Simulation summary

PBEsol predicts that Zn2Mo3O8 (space group P63mc) (remark: doubtful: this method may have relaxed the cell to another structure than the given one) has an average DOS within approximately ±0.4 eV of the Fermi level of 0.104 states/eV per atom.